Calculated properties

BaCoO2 (space group #129) by hybrid DFT (HSE06) (remark: not the ground state) -> theoretical band gap 0.00 eV
Rb2SiH6 (space group #225) by DFT (PBEsol) -> theoretical band gap 1.94 eV
tetragonal silicon disulfide (space group #122), at 1.5 gigapascals by hybrid DFT (HSE06) -> theoretical band gap 4.02 eV
Sn3Ge2Si7 (space group #156), (11-20) in-plane biaxial strain of +1% by hybrid DFT (HSE06) -> theoretical band gap 0.62 eV
Y3InN2 (space group #194), at 12 gigapascals by WC -> theoretical band gap 0.00 eV
Cs2CdSi (space group #63) by DFT (PBEsol) (remark: doubtful: the gap is so narrow that the bands may be crossed or inverted) -> theoretical band gap 0.12 eV
WMo2TiSe8 (space group #156) by HSE06+D3(BJ) -> theoretical band gap 0.00 eV
Mo2NbPtSe8 (space group #10), at 2 gigapascals by hybrid DFT (HSE06) -> theoretical band gap 0.00 eV
MnIrCoPb (space group F-43m) by PBEsol+SOC -> theoretical band gap 0.00 eV
stannite CZGSe by DFT (r2SCAN) (remark: doubtful: the gap is so narrow that the bands may be crossed or inverted) -> theoretical band gap 0.09 eV [experiment: Cu2ZnGeSe4 (phase not stated): band gap 1.6 eV (direct)]
TiPdGe (space group #189) by DFT-LDA -> theoretical band gap 0.00 eV
Zn4Si3GeO12 (space group #2), at 2.5 gigapascals by DFT (r2SCAN) -> theoretical band gap 4.13 eV
In3GaTe2Se2 (space group #160), (0001) in-plane biaxial strain of -2.4% by HSE06+D3 -> theoretical band gap 0.88 eV
Ga2Si4O11 (space group #2) by HSE06+D3 -> theoretical band gap 5.62 eV
Mg2MoO5 (space group #63), at 10 gigapascals by TASK -> theoretical band gap 2.25 eV
Mn6SiGeC2 (space group #121), (001) in-plane biaxial strain of +3% by DFT (r2SCAN) -> theoretical band gap 0.00 eV
SmAg2Ge2 (space group #139), (001) in-plane biaxial strain of -2% by PBEsol+U+SOC -> theoretical band gap 0.00 eV
MgSc2SnO (space group #123) by hybrid DFT (HSE06) -> theoretical band gap 0.00 eV
CeNi (space group #63), +1% [010] uniaxial strain by PBEsol+SOC -> theoretical band gap 0.00 eV [experiment: unstrained CeNi (Cmcm): band gap 0 eV (a metal, no gap)]
C10H8I2N2Pt (space group C2/c) by rVV10 -> theoretical band gap 1.47 eV
Zr2Ta2C3 (space group C2/m), at 4.5 GPa by vdW-DF-cx -> theoretical band gap 0.00 eV
Ti3Rh (space group #63) by DFT (PBEsol) -> theoretical band gap 0.00 eV
SnMgO2 (space group P21/m), on the lattice of SnCdO2 by DFT (r2SCAN) -> theoretical band gap 2.29 eV
C10H6Cl2N2S2 (space group P-1), at 4 GPa by HSE06+D3(BJ) -> theoretical band gap 2.84 eV